Relaxed structures from a DFT study of the gas-phase protolysis HfF4 + CH3C(O)OH → Hf(CH3C(O)O)F3 + HF

They can include metastable forms and fragments. Learned potentials proposed many of the starting structures.

A free molecule (2 C, 3 F, 3 H, 1 Hf and 2 O atoms, singlet), relaxed in ωB97X-D3(BJ):
11
pbc="F F F"
Hf 0.172 -1.368 1.39
C -0.185 1.469 -1.5
H 0.736 1.588 -2.083
H -0.434 2.417 -0.998
H -1.033 1.206 -2.148
C -0.015 0.417 -0.453
O 1.112 -0.093 -0.176
O -1.026 -0.001 0.223
F -1.405 -1.943 2.305
F 0.821 -2.992 0.636
F 1.258 -0.701 2.804

The reactants' complex (2 C, 4 F, 4 H, 1 Hf and 2 O atoms, singlet), relaxed in ωB97X-D3(BJ):
13
pbc="F F F"
Hf -0.609 -1.977 0.969
F 0.063 -1.407 2.667
F -2.1 -0.961 0.138
F -1.716 -3.426 1.544
F 0.595 -2.94 -0.165
C 1.246 1.897 -0.806
H 0.954 2.878 -0.402
H 2.223 1.595 -0.415
H 1.284 1.989 -1.902
C 0.208 0.884 -0.44
O 0.482 -0.15 0.181
O -1.009 1.175 -0.829
H -1.621 0.444 -0.542
